First-principles data

r²SCAN gives a neutral praseodymium vacancy (V$_\text{Pr}$) in Ir$_{2}$Pr$_{2}$Li [Immm] (remark: 4f moments left out) a net magnetic moment of the vacancy supercell relative to the pristine supercell of 0.00 Bohr magnetons.
r2SCAN+rVV10 predicts that a neutral sulfur vacancy (V$_\text{S}$) in Zr$_{3}$Ba$_{2}$S$_{8}$ [C2/m] has a net magnetic moment of the vacancy supercell relative to the pristine supercell of 1.92 Bohr magnetons.
r²SCAN gives a neutral silicon vacancy (V$_\text{Si}$) in ZnCaSi$_{3}$O$_{8}$ [P-1] a net magnetic moment of the vacancy supercell relative to the pristine supercell of 2 Bohr magnetons.
r2SCAN+rVV10 gives a neutral Cu vacancy in Cu2CdGeTeSe3 [Cm] a net magnetic moment of the vacancy supercell relative to the pristine supercell of 0.00 Bohr magnetons.
r²SCAN predicts that a neutral copper vacancy (V$_\text{Cu}$) in sulvanite copper niobium sulfide [P-43m] has a net magnetic moment of the vacancy supercell relative to the pristine supercell of 0.00 Bohr magnetons.
r²SCAN gives a neutral oxygen vacancy (V$_\text{O}$) in IrRuO$_{4}$ [Cmmm] a net magnetic moment of the vacancy supercell relative to the pristine supercell of 0.06 Bohr magnetons.
r2SCAN+rVV10 gives a neutral zinc vacancy (V$_\text{Zn}$) in Be$_{3}$ZnTe$_{4}$ [I-42m] a net magnetic moment of the vacancy supercell relative to the pristine supercell of 0.00 Bohr magnetons.
r²SCAN predicts that a neutral silicon vacancy (V$_\text{Si}$) in Nb$_{2}$Ti$_{2}$SiC$_{3}$ [P6$_{3}$/mmc] has a net magnetic moment of the vacancy supercell relative to the pristine supercell of 0.00 Bohr magnetons.